Calculated properties

With vdW-DF-cx, we obtain for monoclinic HfNb2WC4 (Cm, No. 8) a density of states within about 0.4 eV of the Fermi energy of 0.338 states/eV per atom.
With r2SCAN meta-GGA, we obtain for Gd replacing La (16-fold site) in rhombohedral La6Al7 (R-3m, No. 166) (site fraction 1/12) a density of states within about 0.4 eV of the Fermi energy of 0.640 states/eV per atom, a spin polarization ratio near the Fermi energy of 2.92 %, a net spin magnetization integrated over the cell of 6.258 Bohr magnetons and a largest atomic spin magnetic moment of 7.283 Bohr magnetons.
With HSEsol, we obtain for rhombohedral Ag3CuCo2Sn2 (R-3m, No. 166) a density of states within about 0.4 eV of the Fermi energy of 0.234 states/eV per atom.
Calculations on CaYO4 (Cm) with TASK (remark: doubtful: the average over energy may be far from the value at the Fermi level itself, and can even change the other way) yield a density of states within about 0.4 eV of the Fermi energy of 0.923 states/eV per atom.
With OFR2, we obtain for a neutral N interstitial in Y6PSe3S2 (C2/m) (36-atom cell) a density of states within about 0.4 eV of the Fermi energy of 0.334 states/eV per atom.
Calculations on Bi substituting for Sb in Ca5Sb3 (P63/mcm) (1 in 12) with DFT-LDA yield a density of states within about 0.4 eV of the Fermi energy of 0.338 states/eV per atom.
With WC, we obtain for AuGa (Pnma) a density of states within about 0.4 eV of the Fermi energy of 0.274 states/eV per atom.
Calculations on tetragonal Hf2FeIr2CoGa2 (P-4m2, No. 115) with DFT (PBEsol) (remark: doubtful) yield a density of states within about 0.4 eV of the Fermi energy of 0.427 states/eV per atom and a spin polarization ratio near the Fermi energy of 2.25 %.